- BaLaNpO₆ [#163]: r²SCAN nearest neighbours (Np–O) 2.02 Å, nearest neighbours (La–O) 2.41 Å, nearest neighbours (Ba–O) 2.73 Å